Calculated properties

Calculations on Nd₂MnN₂ (#139) (double counting: following, bands: r2scan, kelvin: 600) with r2SCAN+DMFT at 600 K, paramagnetic, with an assumed rate for phonons yield a paramagnetic ρ_DMFT(600 K) of 147 micro-ohm cm and a paramagnetic-state thermoelectric power at 600 K from dynamical mean-field theory of 16 uV/K.
Calculations on Mn₁₀FeGe₉N₂₀ (#82) (j: 1.1, double counting: fixed, bands: r2scan, kelvin: 600) with r2SCAN+DMFT at 600 K with J = 1.1 eV and a fixed double counting, paramagnetic, with an assumed rate for phonons yield a paramagnetic ρ_DMFT(600 K) of 2658 micro-ohm cm and a paramagnetic-state thermoelectric power at 600 K from dynamical mean-field theory of 55 uV/K.